{"compound": "Ba2CaMgCd2Sb2As2", "space_group": "Cm", "method": "r2SCAN meta-GGA", "heat of formation [eV per atom]": -0.96}
{"compound": "BaCd₂Rb₂Se₄", "space_group": "C2/m, monoclinic", "method": "DFT (PBEsol)", "average volume per atom [Å^3/atom]": 32.7}
{"compound": "PdAl2F5", "space_group": "P4/mmm", "method": "r2SCAN meta-GGA", "density of states N(E) averaged over approximately E_F ± 0.2 eV [states/eV per atom]": 0.072}
{"compound": "CuNbO3", "space_group": "C2/m", "system": "+4.5% uniaxial strain along [100]", "method": "SevenNet-0 (machine-learned potential)", "E_strained − E_unstrained [meV atom⁻¹]": 4.666, "applied uniaxial stress (σ > 0 for tension) [GPa]": 2.396}